V2MoRu in Fm-3m, (110) facet by r²SCAN+rVV10 → surface energy 3.38 J m⁻²
Ti2Be17 in R-3m by DFT (r2SCAN) → rigidity modulus 157 GPa, modulus of elasticity in tension 337 GPa
NaCoMnO4 in Pmmn, element: Na, temperature: 600, vacancies: 4 by PET-OMat corrected by r²SCAN, by classical dynamics → log₁₀ D*(Na) (value or upper bound, 600 K, 4% Na vacancies, MD with a DFT-corrected MLIP) -5.49 cm²/s, log₁₀ σ_Na (ionic, 600 K, 4% of Na sites vacant, MD with DFT-corrected potential, value or upper limit) -0.48 S/cm, activation energy for Na diffusion with 4% Na vacancies from MD with a DFT-corrected potential 0.31 eV
CaHf4O9 in P-1 by hybrid DFT (HSE06) → theoretical band gap 5.93 eV
LiAg2Mg4In2AlS10 in C2 by DFT (r2SCAN) → volumetric mass density 3.27 g/cm³, decomposition energy (negative if stable) 26 meV per atom, E_coh 3.77 eV/atom
Cs2LiPO4 in Cmc21 by hybrid DFT (HSE06) → theoretical smallest valence-to-conduction band separation at the same k-point 6.30 eV
LiGdHg7Zn7Se8S8 in Cm, (010) facet by r²SCAN+rVV10 → surface energy 0.47 J m⁻²
Zr8Ge8Sb2AsTe5 in Cmm2 by DFT-PBEsol → volume per atom 20.6 A^3/atom
Ti3Tc3Co in Cmcm, single copper impurity atom by DFT (r2SCAN) → solution energy of Cu relative to its pure element 0.61 eV, solution enthalpy ΔH_sol of Cu at the solid solubility limit 0.61 eV, Cu impurity relaxation volume Ω_rel -4.9 Å³, excess of the dissolution enthalpy at saturation over its element-referenced value 0.00 eV
BaThS3 in Pnma by DFT (r2SCAN) → volume per atom 26.9 A^3/atom
TaGa2 in Cmcm by DFT (r2SCAN) → formation energy per atom -0.23 eV/atom
Ca4Y4Mn3SnNb4O24 in P1 by DFT (r2SCAN) → formation energy per atom -3.04 eV/atom
NiPdSb2 in P-3m1, (02-21) facet, ISPIN = 1 by r²SCAN+rVV10 → surface energy 1.14 J m⁻²
MgB2C2 in P-31m, (0001) facet by DFT-PBEsol → surface energy 1.05 J m⁻²
Sr4Sb6O19 in I41/amd by DFT (r2SCAN) → magnetic moment per atom 0.00 μ_B/atom
wurtzite ZnO by DFT (r2SCAN) → ε∞ (r2SCAN) 4.39; vs expt.: electronic permittivity = 3.72 (wurtzite, low temperature)
RbW3Te3 in P63/m, (12-30) facet by r²SCAN+rVV10 → work function Φ 3.37 eV
Ra3AcHf2Zr2O12 in Pn-3m by DFT (r2SCAN) → formation energy per atom -3.52 eV/atom
Mo6Cu3Zn2Al13 in Pmmm, (312) surface by DFT (r2SCAN) → surface energy 1.90 J m⁻²
Li8PbBi2ZnO12 in P2 by DFT (r2SCAN) → theoretical smallest valence-to-conduction band separation at the same k-point 1.10 eV
RaAg2GeS4 in P3121 by r²SCAN+rVV10 → rigidity modulus 20 GPa, modulus of elasticity in tension 52 GPa
LiCa7Fe8Te8O48 in P1 by r²SCAN+U → rigidity modulus 43 GPa, modulus of elasticity in tension 112 GPa
LiMg6V6O13 in R-3 by DFT (r2SCAN) → bulk modulus K 175 GPa
Na8Au2Te5Cl30 in P-1 by r²SCAN+rVV10 → formation energy per atom -1.21 eV/atom
CdIn4As4Se in R3m, neutral Se vacancy by r²SCAN+rVV10 → vacancy-induced change in total magnetic moment 0.00 μ_B
AuSnF9 in P-3 by r²SCAN+rVV10 → magnetic moment per atom 0.00 μ_B/atom
TiPtAl in Pnma by DFT (r2SCAN) → formation energy per atom -0.96 eV/atom
ZrNiB2 in Cmcm by DFT (r2SCAN) → volumetric mass density 6.91 g/cm³, decomposition energy (negative if stable) 44 meV per atom, E_coh 6.47 eV/atom, D(EF) 0.29 per eV per atom
Sc2Hf5O13 in P-1 by r²SCAN+rVV10 → volume per atom 11.2 A^3/atom
Ra3SnSi3Se in Cc, (010) facet by r²SCAN+rVV10 → surface energy 0.53 J m⁻²
Ba4Sr4Ca4H5F19 in C2 by hybrid DFT (HSE06) → magnetic moment per atom 0.00 μ_B/atom
Fe8AuB8 in Pmmn by DFT (r2SCAN) → rigidity modulus 134 GPa, modulus of elasticity in tension 338 GPa